Calculated properties

amorphous La2Si2O7, one He atom | transition-state theory on r²SCAN+rVV10 (remark: not checked against measurements; a learned potential made the glass; uncertain by an order of magnitude or more; a real film may be far more permeable) | log10 of the permeability in mol/(m s Pa) (dilute gas, 25 °C, median over 5 cells) -29.1 | log10 of the permeability in mol/(m s Pa) (dilute gas, 200 °C, median over 5 cells) -23.2 | log10 of the permeability in mol/(m s Pa) (dilute gas, 400 °C, median over 5 cells) -20.3 | log10 of the permeability in mol/(m s Pa) (dilute gas, 900 °C, median over 5 cells) -17.3
a-GeS$_2$, one HF molecule | transition-state theory on rev-vdW-DF2 on r²SCAN+rVV10 geometries (remark: not checked against measurements; a learned potential made the glass; uncertain by an order of magnitude or more; a real film may be far more permeable) | log10 of the permeability in mol/(m s Pa) (dilute gas, 200 °C, median over 5 cells) -15.0 | log10 of the permeability in mol/(m s Pa) (dilute gas, 400 °C, median over 5 cells) -14.9
a-As$_2$Se$_3$, one NH3 molecule, at one cell's bottleneck, centred 2.41 Å from the nearest atom of the undisturbed glass, closest contact H to Se 2.35 Å | transition-state theory on r²SCAN+rVV10 (remark: not checked against measurements; a learned potential made the glass; a lower path may be missing; uncertain by an order of magnitude or more; a real film may be far more permeable) | log10 of the permeability in mol/(m s Pa) (that cell's, dilute gas, 200 °C) -20.1 | log10 of the permeability in mol/(m s Pa) (that cell's, dilute gas, 400 °C) -18.7
amorphous TiSi2O6, one H2O molecule | transition-state theory on r²SCAN on r²SCAN+rVV10 geometries (remark: not checked against measurements; a learned potential made the glass; may hold only below about 10^-4 Pa; uncertain by an order of magnitude or more; a real film may be far more permeable; in some cells one of the path's saddles is unconfirmed, so the barrier may be too low, or a lower path may be missing) | log10 of the permeability in mol/(m s Pa) (dilute gas, 25 °C, median over 5 cells) -21.8